When O11Sc2Si4 [P-1, triclinic] is calculated with r2SCAN+rVV10, the average electron effective mass is 1.40 mₑ.